amorphous multicomponent oxide with In, Ga and Zn cations in a mole ratio of 2:1:3, O atom (bonded to 2 Ga and 1 Zn; 3.63 Å from the defect) at an O vacancy (charge +2; the missing O was bonded to 1 Ga and 3 Zn; nearest metals Zn at 2.2 Å, Ga at 2.2 Å, Zn at 2.2 Å, Zn at 2.6 Å and Ga at 3.2 Å) by LAK on r²SCAN geometries (remark: such values missed their lab check; a learned potential made the glass; includes a lasting rearrangement of the glass) -> ¹⁷O quadrupolar coupling constant C_Q 4.45 MHz